First-principles data

compound & space group & system & functional & remark & Hf off-centering distance d_off [Å] \\
\hline
cubic BAs & F-43m & Hf on B's site, charge -1, Hf relaxed off the site, like an interstitial beside a vacancy & r2SCAN meta-GGA & rough, as its electronic state depends on the k-points & 1.98 \\